We ran derived from r2SCAN and from diffusion Monte Carlo on cohesion (with LDA's fixed nodes) on monoclinic Al22Mg7O40 (space group Cm, No. 8) and found that its cohesive energy per volume by diffusion Monte Carlo is 0.659 eV/Å³.

When Y2O2(O2) (space group C2/m) is calculated with derived from r2SCAN and from diffusion Monte Carlo on cohesion (with LDA's fixed nodes), the cohesive energy per volume by diffusion Monte Carlo is 0.503 eV/Å³.

We ran derived from r2SCAN and from diffusion Monte Carlo on cohesion (with LDA's fixed nodes) on MgO2 (space group Pa-3) and found that its cohesive energy per volume by diffusion Monte Carlo is 0.447 eV/Å³.

When trigonal AlSiO3 (space group P-31m, No. 162) is calculated with derived from r2SCAN and from diffusion Monte Carlo on cohesion (with LDA's fixed nodes), the cohesive energy per volume by diffusion Monte Carlo is 0.588 eV/Å³.

We ran derived from r2SCAN and from diffusion Monte Carlo on cohesion (with LDA's fixed nodes) on monoclinic MgCaB2O5 (space group P21/c, No. 14) and found that its cohesive energy per volume by diffusion Monte Carlo is 0.618 eV/Å³.

We ran derived from r2SCAN and from diffusion Monte Carlo on cohesion (with LDA's fixed nodes) on sodalite-type C4A3 and found that its cohesive energy per volume by diffusion Monte Carlo is 0.416 eV/Å³.